Simulation summary

We ran TM on NbMoCu intermetallic (P4/nmm) and found that its volume per atom is 15 Å³/atom.
When CaPd₂PGe (I4mm) is calculated with DFT-PBEsol, the elastic modulus C33 is 183.0 GPa, the elastic modulus C44 is 48.10 GPa, the directionally averaged bare plasma frequency is 4.620 eV, the ωp (basal plane) is 4.082 eV, the ħω_p,c is 5.541 eV and the orientationally averaged ρλ figure of merit is 13.34 10⁻¹⁶ Ω m².
We ran optPBE-vdW on A15 vanadium-gallium ((001) biaxial strain, ε = +3%) and found that its frequency of the lowest Γ-point optical mode (negative values denote imaginary frequencies) is 63.83 cm-1.
When TiPtS₂Se₂ (P3̄m1) (at 4.5 GPa) is calculated with HSE06+D3(BJ), the theoretical bandgap is 0.0 eV.
We ran DFT-HSE06 on Pt₇Ag intermetallic (Fm3̄m) (lattice fixed to that of Pt₇Ni) (remark: doubtful) and found that its D(E) averaged from about 0.2 eV below to about 0.2 eV above EF is 0.795 states/eV per atom.
We ran r²SCAN+rVV10 on germanium monoselenide (GeSe) (P4/nmm) (lattice fixed to that of GeS) and found that its highest zone-center phonon frequency of the computed cell is 106.1 cm-1.
We ran DFT-HSE06 on Cd₄SnGeO₈ (C2/m) ((010) biaxial strain, ε = +1%) and found that its theoretical bandgap is 1.8 eV.
When Co₂Al₂Si (cobalt aluminum silicide) (P3̄m1) (under uniaxial strain of -1% in the [0001] direction) is calculated with PBEsol+DMFT, the theoretical bandgap is 0.0 eV.
When BaAg2NbS4 (I222) is calculated with DFT-r2SCAN, the frequency of the lowest Γ-point optical mode (negative values denote imaginary frequencies) is 11.44 cm-1.
We ran DFT-PBEsol on Ti₂Nb₂C₃N (Cmmm) and found that its bulk modulus K is 299 GPa.
When VMo₂B₂ (vanadium molybdenum boride) (P4/mbm) is calculated with PET-OMAD-S (machine-learned potential), the frequency of the lowest Γ-point optical mode (negative values denote imaginary frequencies) is 156.3 cm-1.
We ran HSEsol on HgGaAlSeTe₃ (P1) and found that its bulk modulus K is 34 GPa.